Simulation summary

compound  symmetry  system  functional  result
Ru-Pt-Ni-Al compound RuPt₂Ni₂Al₅  #99  Sn atom occupying an Al lattice site (site 2 of 5), Sn doping level: 20%  PBEsol  N(E) within ~0.4 eV of E_F 0.406 states/eV per atom
Au-Ag-Sn compound AuAg₁₂Sn₆  #148  neutral native Ag interstitial, calculated in a cell of 38 atoms  r2SCAN+rVV10  N(E) within ~0.4 eV of E_F 0.278 states/eV per atom
Hf2ZrTi5N8  R3m  C substituting for N (site 2 of 8), 4.17% C  r²SCAN  N(E) within ~0.4 eV of E_F 0.371 states/eV per atom
Zr6BI12  R-3  neutral Zr vacancy, 38-atom cell  BEEF-vdW  N(E) within ~0.4 eV of E_F 0.201 states/eV per atom
Hf3Zr3TaN8  R-3m  neutral Hf vacancy, 30-atom cell  HISS  N(E) within ~0.4 eV of E_F 0.166 states/eV per atom
vanadium molybdenum silicide (V₅MoSi₂)  #115  Ti atom occupying a vanadium lattice site (site 1 of 2), 1 in every 20 substituted  PBEsol  N(E) within ~0.4 eV of E_F 1.089 states/eV per atom
magnesium nickel phosphide (Mg₃Ni₄P₄)  #12  neutral B interstitial defect, calculated in a cell of 33 atoms  SOGGA  N(E) within ~0.4 eV of E_F 0.398 states/eV per atom
La-Rh-In compound LaRh₆In₅  #65  -  r²SCAN  N(E) within ~0.4 eV of E_F 0.373 states/eV per atom
YScSi₃Ge₃  #12  -  PBEsol  N(E) within ~0.4 eV of E_F 0.359 states/eV per atom; highest phonon frequency at q = 0 for the cell used in the calculation 419.2 cm^-1; mixing enthalpy with respect to C2/m Y₂Si₃Ge₃ and C2/m Sc₂Si₃Ge₃ 16.67 meV per atom
niobium boride (Nb₂B₃)  #63  Zr atom occupying a Nb lattice site (7-fold site), Zr doping level: 25%  optB88-vdW  N(E) within ~0.4 eV of E_F 0.276 states/eV per atom
TaCr2  Fd-3m  Mg substituting for Ta, 1 in 8  r²SCAN  N(E) within ~0.4 eV of E_F 0.713 states/eV per atom
A15 Mo₃Al  -  Zn atom occupying a Mo lattice site, 1 in every 24 substituted  r²SCAN  N(E) within ~0.4 eV of E_F 0.495 states/eV per atom